First-principles data

[r2SCAN meta-GGA] Sc3TaO7 (space group No. 38): volume = 11.6 Å³/atom
[RPBE] (010) SrPd surface (space group No. 63): adsorption energy of O by RPBE = -0.30 eV, adsorption energy of OH by RPBE = -1.00 eV, adsorption energy of O less that of OH by RPBE = 0.71 eV